GePdSc (P$\bar{6}$2m)
functional: r2SCAN
centroid of the Sc-projected phonon DOS: 194 cm-1
centroid of the Pd-projected phonon DOS: 117 cm-1
centroid of the Ge-projected phonon DOS: 175 cm-1

MoS$_{2}$Te$_{2}$W (P$\bar{6}$m2), at 300 K
functional: r2SCAN+rVV10
κ$_{L}$ along a in a single 100 nm grain: 22 W/(m·K)
b-axis κ$_{ph}$ within one 100 nm crystallite: 22 W/(m·K)
κ$_{L}$ ∥ c (within one 100 nm grain): 0.37 W/(m·K)

BaCu$_{2}$S$_{3}$SeSn (P1), electrons
functional: r2SCAN + spin-orbit coupling
Seebeck coefficient S at room temperature and doping concentration 1e+18 cm⁻³: -347 uV/K
Seebeck coefficient S at room temperature and doping concentration 1e+19 cm⁻³: -164 uV/K
Seebeck coefficient S at room temperature and doping concentration 1e+20 cm⁻³: -48 uV/K
Seebeck coefficient S at room temperature and doping concentration 1e+21 cm⁻³: -31 uV/K

HgZn3S4 (P-43m), electrons
functional: r2SCAN + spin-orbit coupling
maximum S²σ/τ at room temperature: 1.6 ×10¹⁰ W/(m K² s)
maximum S²σ/τ at 600 K: 4.4 ×10¹⁰ W/(m K² s)
maximum S²σ/τ at 900 K: 7.9 ×10¹⁰ W/(m K² s)

C$_{2}$NZr$_{3}$ (P$\bar{3}$m1)
functional: r2SCAN
electron-phonon coupling parameter λ$_{ep}$: 0.31
percentage of the electron-phonon coupling constant λ from the three lowest branches: 13 %
critical temperature for superconductivity: 0.00 K
T$_{c}$ (anisotropic): 0.00 K
renormalized Sommerfeld coefficient γ$_{0}$(1 + λ$_{ep}$): 3.1 mJ/(K² mol of formula units)
spin-summed density of states at the Fermi energy: 0.17 per eV per atom

Li2CeMgSe4 (P2/m)
functional: r2SCAN
rms vibrational amplitude of Mg in the a direction at 298 K: 0.131 Å
√⟨u_b²⟩ of Mg at 298 K: 0.121 Å
rms displacement of Mg along c at 298 K: 0.110 Å
rms vibrational amplitude of Se in the a direction at 298 K: 0.104 Å
√⟨u_b²⟩ of Se at 298 K: 0.105 Å
rms displacement of Se along c at 298 K: 0.103 Å

AlLiO$_{6}$Si$_{2}$ (C2/c)
functional: r2SCAN
√⟨u²⟩ per Cartesian component for Li at 298 K: 0.133 Å
√⟨u²⟩ per Cartesian component for Al at 298 K: 0.062 Å
√⟨u²⟩ per Cartesian component for Si at 298 K: 0.059 Å
√⟨u²⟩ per Cartesian component for O at 298 K: 0.080 Å

LaMn2O5 (Pbam)
functional: r2SCAN+U
magnetic moment per atom: 0.0 μ_B/atom

AlB2-type B$_{2}$Mg
functional: r2SCAN
remark: without LO-TO splitting
highest phonon wavenumber at q = 0 (without LO–TO splitting): 709 cm-1

BiKLi$_{6}$O$_{6}$ (R$\bar{3}$m), at 300 K
functional: r2SCAN
κ$_{L}$ along a in a single 100 nm grain: 4.7 W/(m·K)
b-axis κ$_{ph}$ within one 100 nm crystallite: 4.7 W/(m·K)
κ$_{L}$ ∥ c (within one 100 nm grain): 5.4 W/(m·K)

ordered W$_{0.5}$Mo$_{0.5}$Te$_{2}$ (P$\bar{6}$m2)
functional: r2SCAN+rVV10
average on-site IFC (W): 284 N/m
average on-site IFC (Mo): 271 N/m
average on-site IFC (Te): 169 N/m

AlHO$_{4}$Sr$_{3}$ (I4/mcm), holes
functional: r2SCAN + spin-orbit coupling
maximum S²σ/τ at room temperature: 20 ×10¹⁰ W/(m K² s)
maximum S²σ/τ at 600 K: 35 ×10¹⁰ W/(m K² s)
maximum S²σ/τ at 900 K: 39 ×10¹⁰ W/(m K² s)